{"formula": "YGa3N4", "sg": "Pmm2", "xc": "DFT (PBEsol)", "bulk modulus K [GPa]": 157}
{"formula": "IrRh₂Co₂Ni₃ intermetallic", "sg": "#69", "xc": "DFT (PBEsol)", "density of states N(E) averaged over approximately E_F ± 0.2 eV [states/eV per atom]": 1.361, "spin polarization P close to the Fermi level [%]": -28.63, "highest spin magnetic moment among all atomic sites [μ_B]": 1.543}
{"formula": "LaGdNi4Ga2", "sg": "P-6m2", "case": "at 4 GPa", "xc": "DFT (PBEsol)", "density of states N(E) averaged over approximately E_F ± 0.2 eV [states/eV per atom]": 0.596, "spin polarization P close to the Fermi level [%]": -0.12, "highest spin magnetic moment among all atomic sites [μ_B]": 6.942}
{"formula": "YScO₄ (yttrium scandium oxide)", "sg": "#8", "case": "(001) biaxial strain, ε = -1%", "xc": "DFT (PBEsol)", "theoretical smallest direct gap [eV]": 3.577}